* Au2Bi in Fd-3m: r2SCAN+rVV10 density 15.73 g cm⁻³, energy relative to competing phases 13 meV atom⁻¹, cohesive energy per atom 3.33 eV per atom, DOS(E_F) 0.21 per eV per atom; vs experiment: density = 15.891 g/cm³ (maldonite, Cu2Mg type, 298 K, X-ray density)
* TiVP in Pnma: r²SCAN density 5.34 g cm⁻³, energy relative to competing phases -149 meV atom⁻¹, cohesive energy per atom 5.43 eV per atom, DOS(E_F) 0.43 per eV per atom
* ordered Mg0.2Zn0.8O in P3m1: r²SCAN density 5.13 g cm⁻³, energy relative to competing phases 22 meV atom⁻¹, cohesive energy per atom 4.04 eV per atom
* Na2HgSiTe4 in I-4: r2SCAN+rVV10 density 4.73 g cm⁻³, energy relative to competing phases 55 meV atom⁻¹, cohesive energy per atom 2.71 eV per atom
* Pt3In2 in P6_3/mmc: r2SCAN+rVV10 density 14.56 g cm⁻³, energy relative to competing phases -25 meV atom⁻¹, cohesive energy per atom 5.30 eV per atom, DOS(E_F) 0.14 per eV per atom
* Tl3V5O14 in P31m: r²SCAN density 5.35 g cm⁻³, energy relative to competing phases -12 meV atom⁻¹, cohesive energy per atom 5.38 eV per atom
* Ag4Cu8Sb4SiTe16 in P1, nonmagnetic calculation: r2SCAN+rVV10 density 6.41 g cm⁻³, cohesive energy per atom 3.09 eV per atom, DOS(E_F) 0.361 per eV per atom
* ε-Fe3C: r²SCAN density 7.33 g cm⁻³, energy relative to competing phases 149 meV atom⁻¹, cohesive energy per atom 5.25 eV per atom, DOS(E_F) 0.57 per eV per atom; vs experiment: Fe3C (cohenite, Pnma): density = 7.68 g/cm³ (calculated from X-ray cell)
* LiCu24Al7 in Imm2: r²SCAN density 7.44 g cm⁻³, energy relative to competing phases 1 meV atom⁻¹, cohesive energy per atom 3.94 eV per atom, DOS(E_F) 0.28 per eV per atom
* InS2 in C2/m: r2SCAN+rVV10 density 4.36 g cm⁻³, energy relative to competing phases 74 meV atom⁻¹, cohesive energy per atom 3.50 eV per atom
* LaVO4 in I4_1/a: r²SCAN density 5.22 g cm⁻³, energy relative to competing phases 18 meV atom⁻¹, cohesive energy per atom 6.60 eV per atom
* CaW2O6 in Imma, nonmagnetic calculation: HSE density 7.22 g cm⁻³
* Na2AgIn2 in R-3m: r²SCAN density 5.60 g cm⁻³, energy relative to competing phases 74 meV atom⁻¹, cohesive energy per atom 2.10 eV per atom, DOS(E_F) 0.24 per eV per atom
* Nb4BeC2 in Cmcm: r²SCAN density 7.31 g cm⁻³, energy relative to competing phases -3 meV atom⁻¹, cohesive energy per atom 6.92 eV per atom, DOS(E_F) 0.35 per eV per atom
* P4O6 in I-43m: r2SCAN+rVV10 density 2.02 g cm⁻³, energy relative to competing phases 229 meV atom⁻¹, cohesive energy per atom 4.72 eV per atom; vs experiment: P2O3 (monoclinic, P21/m): density = 2.135 g/cm³; P4O6 (P21/m): cohesive energy = 4393.7 kJ/mol (enthalpy of atomisation at 298.15 K)
* TbBiSe3 in R3m: r2SCAN+rVV10 density 7.02 g cm⁻³, energy relative to competing phases 44 meV atom⁻¹
* Li2MgSnSe4 in I-4: r2SCAN+rVV10 density 3.86 g cm⁻³, energy relative to competing phases -9 meV atom⁻¹, cohesive energy per atom 3.50 eV per atom; vs experiment: Li2MgSnSe4 (orthorhombic): density = 3.867 g/cm³ (calculated from X-ray cell)
* Ba9In3O2 in P-3m1: r2SCAN+rVV10 density 5.26 g cm⁻³, energy relative to competing phases 33 meV atom⁻¹, cohesive energy per atom 3.50 eV per atom, DOS(E_F) 0.92 per eV per atom
* ScInF6 in R-3: r²SCAN density 3.72 g cm⁻³, energy relative to competing phases 1 meV atom⁻¹, cohesive energy per atom 4.99 eV per atom
* defect chalcopyrite HgIn2Te4: r²SCAN density 6.15 g cm⁻³, energy relative to competing phases -16 meV atom⁻¹, cohesive energy per atom 2.46 eV per atom; vs experiment: density = 6.3 g/cm³ (defect chalcopyrite, structure assignment uncertain)
* AgAuTe in C2/m: r²SCAN density 9.32 g cm⁻³, energy relative to competing phases 2 meV atom⁻¹, cohesive energy per atom 2.94 eV per atom, DOS(E_F) 0.08 per eV per atom
* Ge8VAs7Te20 in Cm: r2SCAN+rVV10 density 6.28 g cm⁻³, energy relative to competing phases 34 meV atom⁻¹, cohesive energy per atom 3.07 eV per atom, DOS(E_F) 0.19 per eV per atom
* LaMoGe3 in P6_3/mmc: r²SCAN density 7.57 g cm⁻³, energy relative to competing phases 10 meV atom⁻¹, cohesive energy per atom 4.75 eV per atom, DOS(E_F) 0.32 per eV per atom
* rhombohedral Bi2Te3: optB86b-vdW density 7.66 g cm⁻³, energy relative to competing phases -55 meV atom⁻¹; vs experiment: density = 7.73 g/cm³ (298 K)
* PbSnS2 in P2_1/m: r2SCAN+rVV10 density 6.39 g cm⁻³, energy relative to competing phases 15 meV atom⁻¹, cohesive energy per atom 3.76 eV per atom; vs experiment: PbSnS2 (teallite, GeS type, Pnma): density = 6.501 g/cm³ (298 K, X-ray diffraction)
* Ba3SiO5 in I4/mcm: r2SCAN+rVV10 density 5.84 g cm⁻³, energy relative to competing phases -10 meV atom⁻¹, cohesive energy per atom 6.09 eV per atom
* Ba4Bi3 in I-43d: r2SCAN+rVV10 density 6.57 g cm⁻³, energy relative to competing phases 22 meV atom⁻¹, cohesive energy per atom 3.53 eV per atom, DOS(E_F) 1.05 per eV per atom
* Sr3MgSe4 in P4/mmm: r2SCAN+rVV10 density 4.43 g cm⁻³, energy relative to competing phases 88 meV atom⁻¹, cohesive energy per atom 4.38 eV per atom
* PrUTe6 in Amm2: r2SCAN+rVV10 density 7.60 g cm⁻³, energy relative to competing phases -9 meV atom⁻¹, DOS(E_F) 0.46 per eV per atom
* Ba2(O2)F2 in C2/m: r2SCAN+rVV10 density 5.37 g cm⁻³, energy relative to competing phases 18 meV atom⁻¹, cohesive energy per atom 5.14 eV per atom
* Hf7Ir(P2O7)8 in P1: r²SCAN density 4.14 g cm⁻³, energy relative to competing phases 8 meV atom⁻¹, cohesive energy per atom 6.06 eV per atom
* SbTe2 in C2/m: rev-vdW-DF2 density 6.20 g cm⁻³, energy relative to competing phases 41 meV atom⁻¹